Calculated properties

We ran r²SCAN on a Zn atom (bonded to 4 O; 2.51 Å from the defect) at interstitial H (charge -1; as a hydroxyl; nearest metals Ga at 2.4 Å, Zn at 2.5 Å, Zn at 2.6 Å, In at 2.7 Å and In at 2.8 Å) in non-crystalline InGaZnO4 formed by cooling at 3 kelvin per picosecond (remark: not checked against measurements; a learned potential made the glass; metals trap two of the electrons, and in HSE06 such forms are almost never as stable as charge +1; includes a lasting rearrangement of the glass; without the cell's charged background, about 0.2 eV higher per unit of positive charge; with the core hole its sign may differ) and found that its initial-state Zn 1s binding energy relative to the average for zinc in the defect-free film is 0.20 eV and its change in the atom's initial-state Zn 1s binding energy on introducing the defect is -0.11 eV.